Ag at the symmetric Σ17 [001] tilt grain boundary with (530) boundary plane in bcc Mo, one impurity atom per 0.87 nm² / RPBE (remark: the same calculation in r2SCAN missed its lab check) / energy change on moving the solute from a substitutional site in bulk Mo to the most stable segregation site: -0.85 eV